Computed values

formula  system  theory  remark  per-cell infrared absorption intensity for light polarized normal to the surface [km/mol]
α-cristobalite SiO2(101) with 4.9 single silanols per nm²  band of the O-H stretch of hydrogen-bonded OH bonded to Si (the higher in wavenumber of 2 such; one mode per cell) at the reacting site after the step Mg-O-H* + Hf(NMe2)4 → Mg-O-Hf(NMe2)3* + HNMe2 (earlier: MgCp2 binds at O-H and loses Cp as CpH, then H2O replaces the grafted group's Cp with OH, releasing CpH), 1.6 nm² cell  rev-vdW-DF2  not checked against measurements; the product may have lower forms  19